(CH3)3CNH2* → CH3C(CH2)(CH3)NH2* + H* on Ir(111) at a MeCp precoverage of 1.9 nm⁻², periodic surface cell of 1.61 square nanometres by harmonic transition-state theory on optB88-vdW//rev-vdW-DF2 (remark: the same calculation in rev-vdW-DF2 missed its lab check on clean surfaces' barriers; any barrier to entering the layer is left out; may be too fast, as any rise to the separated fragments isn't counted) => log₁₀ of the reaction probability per gas-surface collision at 300 °C, without blocking by the layer -1.3
the reaction (CH3)3CNH2* → (CH3)3CNH* + H* on Mo(110) precovered with 2.3 (EtCp) per nm², 1.75 nm² cell by harmonic transition-state theory on r²SCAN+rVV10//rev-vdW-DF2 (remark: the same calculation in rev-vdW-DF2 missed its lab check on clean surfaces' barriers; any barrier to entering the layer is left out; may be too fast, as any rise to the separated fragments isn't counted) => log₁₀ of the reaction probability per gas-surface collision at 300 °C, without blocking by the layer -3.6
Al(CH3)2Cl* → Al(CH3)Cl* + CH3* on RuAl(100) with Al termination and a PF3 precoverage of 1.9 per nm², periodic surface cell of 1.07 square nanometres by harmonic transition-state theory on RPBE//rev-vdW-DF2 (remark: the surface itself rearranges; may be too fast, as any rise to the separated fragments isn't counted) => log₁₀ of the reaction probability per gas-surface collision at 300 °C, without blocking by the layer -4.1
dissociation of adsorbed Si3H8 into adsorbed SiH3SiH2 and SiH3 on Si-terminated TaSi2(10-12) with 15.7 preadsorbed F atoms per nm², periodic surface cell of 1.53 square nanometres by harmonic transition-state theory on r²SCAN+rVV10//rev-vdW-DF2 (remark: the same calculation in rev-vdW-DF2 missed its lab check on clean surfaces' barriers; the layer has a lower arrangement that the search missed; the surface itself rearranges; counts from the reactant's rearranged layer; the search may have missed a lower arrangement of the layer; may include a further rebuilding of the surface; no saddle, and the path may rise further) => log₁₀ of the reaction probability per gas-surface collision at 300 °C, without blocking by the layer -23.7